{"compound": "In₂GaPSb₂", "space_group": "I-4m2, no. 119", "method": "PBEsol", "lowest zone-centre optic mode frequency (negative when imaginary) [cm-1]": 41.33}